Q: What does DFT-LDA give for trigonal Y9Al3S2O (space group P-3m1) (remark: doubtful: it includes the strain energy of another functional's geometry)?
A: The ΔE_mix vs. Pm-3m Y3AlO and Pm-3m Y3AlS is 6.005 meV atom⁻¹.